Calculated properties

Calculations on GdIn$_{3}$Ga$_{8}$ClF$_{35}$ (P1, No. 1) with DFT-r2SCAN yield a mean atomic volume of 13.1 Å³/atom.
With DFT-r2SCAN, we obtain for V2Ru3Ir3 (P-6m2) a charge-current spin polarization P$_{j}$ (majority spin positive) of 0.00 %, a lowest Drude plasma frequency in any crystal direction of 3.66 eV, a highest Drude plasma frequency along any direction of 4.50 eV, a bulk resistivity times mean free path, ρ$_{0λ}$ of 10.6 10⁻¹⁶ Ω m², a minimum ρλ over the transport axes of 8.4 10⁻¹⁶ Ω m² and a ρλ figure of merit along the least favorable axis of 12.3 10⁻¹⁶ Ω m².
With r2SCAN+rVV10, we obtain for RuGe20Te2 (P-3m1) a heat of formation of -0.01 eV atom⁻¹.
With DFT-r2SCAN, we obtain for the (001) surface of Fe3Co5 (Cmmm) a γ$_{surf}$ of 2.55 J/m².
With DFT-r2SCAN, we obtain for intermetallic Zr$_{2}$CoRu (Fm$\bar{3}$m, No. 225) a bulk modulus K of 160 GPa.
With r2SCAN+D4, we obtain for Sc$_{2}$RhTe$_{6}$ (scandium rhodium telluride) (P$\bar{3}$1m, No. 162) a magnetization M of 0.00 μB/atom.
Calculations on NaWO3 (P-1) with DFT-r2SCAN yield a theoretical density of 7.25 g cm⁻³, an energy above the convex hull of competing phases of 37 meV/atom, a cohesive energy of 5.77 eV atom⁻¹ and a density of states at the Fermi level of 0.15 per eV per atom.
With DFT-r2SCAN, we obtain for ordered ZnBeTe$_{0.5}$Se$_{1.5}$ (Pc, No. 7) a bulk modulus K of 67 GPa.